Task: estimate the HSE06 hybrid DFT result for an As monovacancy near the interface of Al2O3-capped, In-terminated InAs(001) (8.2 Å into the InAs from interface 2, the lower cation-terminated (001) face of InAs against Al2O3, at a site bonded to 4 In) (remark: one site in one model; one charge is only metastable; a charge may be bound only by the small cell; this method missed its lab check; includes rebonding).
Answer: vertical transition level relative to the valence band maximum of InAs, q = -1 → -2 1.41 eV, E(q = -2, geometry of q = -1) − E(q = -2, relaxed geometry) 0.23 eV, vertical transition level relative to the valence band maximum of InAs, q = -2 → -1 1.13 eV, E(q = -1, geometry of q = -2) − E(q = -1, relaxed geometry) 0.05 eV and mass-weighted distortion ΔQ (-1/-2) 6.7 amu^½ Å